r2SCAN+rVV10 run on Ru(0001) with one hcp-bound O atom per four top-layer Ru atoms (2×2 periodicity), B atom (bonded to 3 Cl, and to Ru of the surface) of intact adsorbed BCl3, coverage 0.99 per nm² (remark: at best metastable, as a reacted form is lower) finished: shortest B–Cl bond = 1.79 angstrom, maximum bond distance r_max(B–Cl) = 1.99 angstrom, bond length between adsorbate B and surface Ru = 2.17 angstrom, perpendicular height above the outermost heavy atom of the adsorbate-free substrate = 1.0 angstrom
r2SCAN+rVV10 run on α-quartz SiO2(0001) with a geminal silanol surface concentration of 9.7 × 10¹⁴ cm⁻², B atom (bonded to 3 Cl, and to O of the surface) of intact adsorbed BCl3, coverage 0.70 per nm² finished: shortest B–Cl bond = 1.82 angstrom, maximum bond distance r_max(B–Cl) = 1.85 angstrom, bond length between adsorbate B and surface O = 1.55 angstrom, perpendicular height above the outermost heavy atom of the adsorbate-free substrate = 1.6 angstrom
r2SCAN+rVV10 run on Ir(111), with a quarter layer of O in fcc hollows (2×2), B atom (bonded to 3 Cl, and to O of the surface) of intact adsorbed BCl3, coverage 0.98 per nm² (remark: partly dissociated, with a bond stretched by over 18%; a bond of the surface opens) finished: shortest B–Cl bond = 1.77 angstrom, maximum bond distance r_max(B–Cl) = 2.11 angstrom, bond length between adsorbate B and surface O = 1.33 angstrom, perpendicular height above the outermost heavy atom of the adsorbate-free substrate = 1.6 angstrom
r2SCAN+rVV10 run on (0001) face of AlN with three quarters of its outermost aluminum atoms bound to NH2 and the remainder to NH3, B atom (bonded to 3 Cl, and to N of the surface) of intact adsorbed BCl3, coverage 1.00 per nm² (remark: the slab has an unscreened polarization field) finished: shortest B–Cl bond = 1.85 angstrom, maximum bond distance r_max(B–Cl) = 1.89 angstrom, bond length between adsorbate B and surface N = 1.60 angstrom, perpendicular height above the outermost heavy atom of the adsorbate-free substrate = 1.8 angstrom